Simulation summary

| crystal | space group | theory | remark | energy relative to the composition-weighted average of CaInN and ZnInN in their P4/nmm forms [meV/atom] |
|---|---|---|---|---|
| CaZnIn2N2 | Imma | AM05 | doubtful: it includes the strain energy of another functional's geometry | 93.78 |